DFT results

Q: What does DFT-PBEsol give for BeHgZnSe3 (Imm2) (remark: doubtful)?
A: The εs is 14.7.